Calculated properties

Compound & Symmetry & System & Method & Result \\
\hline
FeTaO4 (iron(III) tantalate) & P21/c & - & WC & calculated widest gap near the Fermi level 0.626 eV; calculated gap between filled and empty levels 0.626 eV \\
HfTiSi4 & F222 & (110) surface, 8.5 Å film & GGA-PBEsol & density of states within about 0.2 eV of the Fermi level 0.613 states/eV per atom \\